DFT results

According to DFT (r2SCAN), an O atom (bonded to 4 In at 2.04 to 2.33 Å) in a-InZnO (In:Zn = 5:1) (quenched, defect-free, sample ID 7) (remark: such values missed their lab check; a learned potential made the glass) has a C_Q(¹⁷O) of 2.81 MHz and an EFG asymmetry parameter η of 0.63.
At the LAK on r2SCAN geometries level, an O atom (bonded to 2 In and 1 Ga; 3.33 Å from the defect) at an O vacancy holding one H (charge -1; as H on metal; the missing O was bonded to 1 In and 3 Ga; nearest metals In at 1.5 Å, Ga at 1.7 Å, Ga at 2.1 Å, Ga at 2.7 Å and Ga at 3.0 Å) in a-InGaO (In:Ga = 1:1) (remark: such values missed their lab check; a learned potential made the glass; metals trap two of the electrons, and in HSE06 such forms are almost never as stable as charge +1; includes a lasting rearrangement of the glass) shows a C_Q(¹⁷O) of 3.79 MHz.
At the DFT (r2SCAN) level, an O atom (bonded to 1 Ga and 2 Zn at 1.86 to 2.06 Å) in a-GaZnO (Ga:Zn = 2:1) (quenched, defect-free, sample ID 7) (remark: such values missed their lab check; a learned potential made the glass) shows a C_Q(¹⁷O) of 3.75 MHz and an EFG asymmetry parameter η of 0.52.
At the LAK on r2SCAN geometries level, an O atom (bonded to 4 Zn; 2.96 Å from the defect) at an O vacancy holding one H (charge +1; as H on metal; the missing O was bonded to 1 Ga and 2 Zn; nearest metals Zn at 1.7 Å, Zn at 1.9 Å, Ga at 2.4 Å, Zn at 2.8 Å and Zn at 2.8 Å) in amorphous Ga-Zn oxide (Ga:Zn = 1:5) (remark: such values missed their lab check; a learned potential made the glass) shows a C_Q(¹⁷O) of 2.28 MHz.
At the DFT (r2SCAN) level, an O atom (bonded to 3 Ga; 3.08 Å from the defect) at interstitial H (charge -1; as H on metal; nearest metals Ga at 1.5 Å, In at 2.7 Å, Ga at 2.8 Å, Ga at 3.5 Å and Ga at 3.6 Å) in a-InGaO (In:Ga = 1:2) (remark: such values missed their lab check; a learned potential made the glass; usually not the lowest form at this charge; includes a lasting rearrangement of the glass) shows a C_Q(¹⁷O) of 5.34 MHz and an EFG asymmetry parameter η of 0.51.
At the HSE06 on r2SCAN geometries level, an O atom (bonded to 1 Ga and 2 Zn; 1.71 Å from the defect) at an O vacancy holding two H (charge +2; as one H on metal and a hydroxyl; the missing O was bonded to 2 In and 2 Zn; nearest metals In at 1.9 Å, Zn at 2.1 Å, Zn at 2.2 Å, Ga at 3.1 Å and In at 3.2 Å) in amorphous In-Ga-Zn oxide (In:Ga:Zn = 1:1:4) (remark: such values missed their lab check; a learned potential made the glass) shows a C_Q(¹⁷O) of 4.91 MHz.
According to DFT (r2SCAN), an O atom (bonded to 3 In and 1 Zn at 2.03 to 2.21 Å) in a-In–Ga–Zn–O with cation ratio In:Ga:Zn = 3:2:1 (quenched, defect-free, sample ID 3) (remark: such values missed their lab check; a learned potential made the glass) has a C_Q(¹⁷O) of -2.91 MHz and an EFG asymmetry parameter η of 0.58.
At the DFT (r2SCAN) level, an O atom (bonded to 1 In, 1 Ga and 2 Zn at 1.83 to 2.16 Å) in a-In–Ga–Zn–O with cation ratio In:Ga:Zn = 1:3:2 (quenched, defect-free, sample ID 6) (remark: such values missed their lab check; a learned potential made the glass) shows a C_Q(¹⁷O) of -2.35 MHz and an EFG asymmetry parameter η of 0.75.